DFT results

lithium strontium tin sulfide Li2SrSnS4 (space group #121), at 3 GPa
functional: DFT (PBE)
remark: doubtful
me*: 0.87 mₑ

WMoS3Se (space group #156), +2% biaxial strain in the (0001) plane, other dimensions held
functional: rev-vdW-DF2
me*: 0.61 mₑ

wurtzite GaP
functional: DFT (PBE)
me*: 0.18 mₑ
experimental value: GaP (F-43m): electron mass 0.35 m_e (298 K)

gold chloride AuCl, atomically thin sheet, -0.5% biaxial strain in its plane
functional: DFT (PBE)
me*: 2.61 mₑ

KLiTa2O6 (space group R32)
functional: DFT (PBE)
me*: 0.50 mₑ

Al3PAs2 (space group #9)
functional: DFT (PBEsol)
remark: doubtful
me*: 0.31 mₑ

sodium molybdenum oxide Na2MoO4 (space group #227), -1% uniaxial strain along [001]
functional: LAK
remark: doubtful
me*: 4.84 mₑ

2H-AgInO2 (space group P63/mmc), -3% biaxial strain in the (0001) plane, other dimensions held
functional: DFT (r2SCAN)
remark: doubtful: the differences between the cells may be largely numerical noise or rounding
me*: 0.31 mₑ

gallium scandium nitride GaSc5N6 (space group #38), -1.5% biaxial strain in the (001) plane, other dimensions held
functional: DFT (PBEsol)
me*: 0.45 mₑ

NaK3S2 (space group Fd-3m)
functional: DFT (PBE)
me*: 0.32 mₑ

gallium aluminum antimonide Ga3AlSb4 (space group #38)
functional: DFT (LDA)
remark: doubtful: the gap is so narrow that the bands may be inverted
me*: 0.02 mₑ

BiGe2SbTe5 (space group #156)
functional: DFT (r2SCAN)
me*: 0.12 mₑ

wurtzite BP (space group #186), -1% biaxial strain in the (0001) plane
functional: SCAN
me*: 0.34 mₑ
experimental value: unstrained BP (zincblende, F-43m): electron mass 0.67 m_e (300 K)

cubic BaTiO3 (space group #221)
functional: DFT (PBE)
me*: 0.59 mₑ
experimental value: BaTiO3 (P4mm): electron mass 6.5 m_e

NaTaS3 (space group R3c)
functional: DFT (PBEsol)
me*: 0.53 mₑ

HfZr3Se8 (space group P-43m)
functional: DFT (LDA)
me*: 0.22 mₑ

MgCdZn2O4 (space group Pm)
functional: DFT (PBEsol)
me*: 0.27 mₑ

GaAlBN3 (space group #156)
functional: DFT (r2SCAN)
me*: 0.40 mₑ

magnesium indium aluminum oxide MgInAlO4 (space group #160), at 4.5 GPa
functional: DFT (PBEsol)
me*: 0.31 mₑ

magnesium hafnium oxide MgHfO3 (space group #99)
functional: PBE+D3(BJ)
me*: 0.41 mₑ

scandium yttrium indium nitride Sc3YIn2N6 (space group #12)
functional: DFT (LDA)
me*: 0.29 mₑ

indium aluminum nitride InAl3N4 (space group #156), at 5 GPa
functional: DFT (PBEsol)
me*: 0.28 mₑ

SnMgSiGeN4 (space group #8)
functional: mBJ
me*: 0.71 mₑ

Ba2LaNbS6 (space group C2/m)
functional: DFT (PBE)
me*: 0.49 mₑ

antifluorite Li2Se (space group Fm-3m)
functional: PBE+D3(BJ)
me*: 0.37 mₑ

InGaN2 (space group Cm), +1.5% uniaxial strain along [100]
functional: RPBE
me*: 0.05 mₑ

barium lead tin oxide Ba4PbSn5O15 (space group #123), +2.25% shear strain between [100] and [001]
functional: DFT (LDA)
me*: 0.21 mₑ

NaAgLi2H8N4 (space group #5)
functional: vdW-DF2
me*: 0.56 mₑ

calcium gallium lead oxide CaGa2PbO6 (space group #148), at 3 GPa
functional: DFT (PBEsol)
me*: 0.37 mₑ

2H-WSe2, -1% biaxial strain in the (0001) plane
functional: PBE+D3(BJ)
me*: 0.42 mₑ

h-BN, -2% biaxial strain in the (0001) plane
functional: DFT (r2SCAN)
me*: 0.55 mₑ

barium zirconium titanium oxide Ba2ZrTiO6 (space group #123), at 10 GPa
functional: DFT (LDA)
remark: doubtful
me*: 0.65 mₑ